First-principles data

| formula | symmetry | system | theory | result |
|---|---|---|---|---|
| Ba₂Ga₂O₅ | Ima2 | at the lattice parameters of Ba₂In₂O₅ | DFT (r2SCAN) | median energy of the optical transitions 7.128 eV |
| Al₈N₂AsP₃Sb₂ | C2 | at the lattice parameters of Ga₈N₂AsP₃Sb₂ | DFT (r2SCAN) | median energy of the optical transitions 4.643 eV |
| CdTiO3 | Pnma | -0.8% uniaxial strain along [001] | EV93 | median energy of the optical transitions 5.026 eV |
| NaHSe | Ama2 | - | M06-HF | median energy of the optical transitions 12.80 eV |
| alpha-TeO₂ | - | biaxial ε∥ = +3%, (001) plane | WC | median energy of the optical transitions 5.607 eV; energy relative to the unstrained cell 6.437 meV/atom; mean in-plane stress, positive in tension 2.251 GPa |
| HfZrMo4O16 | C2 | +1% biaxial strain in the (001) plane | DFT-PBEsol | median energy of the optical transitions 6.368 eV; energy relative to the unstrained cell 1.279 meV/atom; mean in-plane stress, positive in tension 1.886 GPa |
| cinnabar-type HgSe | - | - | G0W0+BSE | median energy of the optical transitions 3.992 eV |
| CsCl-type SrTe | - | at a pressure of 3 GPa | DFT-PBEsol | median energy of the optical transitions 4.216 eV |
| LaYO₃ | Pm3̄m | - | DFT (r2SCAN) | median energy of the optical transitions 6.369 eV |
| Mg₂Hg₂Se₃S | Pm | - | MVS | median energy of the optical transitions 6.445 eV |
| SNF | P4̄2₁c | at a pressure of 2 GPa | r2SCAN+D3(BJ) | median energy of the optical transitions 8.839 eV |
| Ag₄TeSeS₆ | P1 | - | DFT-PBEsol | median energy of the optical transitions 3.249 eV |
| cotunnite HfO2 | Pnma | - | DFT-PBEsol | median energy of the optical transitions 8.775 eV |
| As4GeS8 | F-43m | at 3 GPa | DFT (r2SCAN) | median energy of the optical transitions 3.889 eV |
| C₂N₂S | Cmce | - | rVV10 | median energy of the optical transitions 7.117 eV |
| β-SnS | - | +1.6% [010] uniaxial strain, lateral dimensions fixed | TASK | median energy of the optical transitions 3.803 eV |
| stannite Cu₂ZnGeS₄ | - | ε_[001] = +1%, uniaxial | DFT (r2SCAN) | median energy of the optical transitions 5.103 eV; energy relative to the unstrained cell 0.227 meV/atom; uniaxial stress, positive in tension 0.637 GPa |
| 8H-SiC | - | [112̄0], [11̄00] shear strain component = +5.4% | r2SCAN+rVV10 | median energy of the optical transitions 7.983 eV |
| AgH2OCl | Pmma | - | DFT-PBEsol | median energy of the optical transitions 8.178 eV |
| Mg2Pb5S5Se2 | Cm | - | TPSS | median energy of the optical transitions 3.442 eV |
| Zr₂PtS₆ | P3̄1m | +2% biaxial strain parallel to (0001), zero out-of-plane strain | rev-vdW-DF2 | median energy of the optical transitions 3.026 eV; energy relative to the unstrained cell 6.475 meV/atom; mean in-plane stress, positive in tension 2.442 GPa |
| Cd₂MgWO₆ | P2₁/c | - | hybrid DFT (HSE06) | median energy of the optical transitions 7.565 eV |
| SrTaNO₂ | Pmc2₁ | ε_[010] = +2%, uniaxial | TASK | median energy of the optical transitions 7.641 eV |
| CuInSnSe₄ | Imma | - | DFT (r2SCAN) | median energy of the optical transitions 3.445 eV |